Simulation summary

mBEEF gives ordered Sn₀.₂₅Ge₀.₇₅Te (Amm2) (remark: doubtful: it includes the strain energy of another functional's geometry) an energy of mixing from GeTe and SnTe in the I4/mmm structure of 14.14 meV/atom.